Computed values

We ran PBEsol on HSE06 geometries on a Sr substitutional on Al in w-aluminum nitride (charge 0, spin 1/2, about Cs symmetry, nucleus: Al with 4 N at 1.85 to 1.90 Å, 1.9 Å from the atom with the most spin, mean of 2 alike) (remark: the sign means little, as η is near 1) and found that its ²⁷Al quadrupolar coupling constant is 4.77 MHz. We ran r2SCAN on HSE06 geometries on Ga on Al's site next to Y on Al's site in alpha-Al2O3 (R-3c) (charge +1, spin 1/2, about C1 symmetry, nucleus: Al with 6 O at 1.80 to 2.02 Å, 2.0 Å from the atom with the most spin) and found that its ²⁷Al quadrupolar coupling constant is 4.51 MHz and its net unpaired spin inside the atomic Voronoi polyhedron is -0.006 electrons.